Compound, Space group, Theory, Result
CaAl2Te4, P-42m, PBEsol, "lowest Γ-point phonon frequency excluding acoustic modes (imaginary reported as negative) 45.35 1/cm; ε∞ (isotropic average) 6.250; n_avg (long-wavelength limit, mean over directions) 2.500"
SrCaTi2N4, P4mm, MACE-MPA-0+D3(BJ) (machine-learned potential), lowest Γ-point phonon frequency excluding acoustic modes (imaginary reported as negative) 100.0 1/cm